* [As(C2O4)2(OH)2]⁻ dissolved in water, octahedral, singlet, ligand bound by 4 carboxyl O; ligand, in any protonation state: oxalate: B3LYP-D4/C-PCM with no outer waters shortest bond length from As to the ligand's carboxyl O 1.889 Å, longest bond length from As to the ligand's carboxyl O 1.927 Å, bond length from As to hydroxide 1.773 Å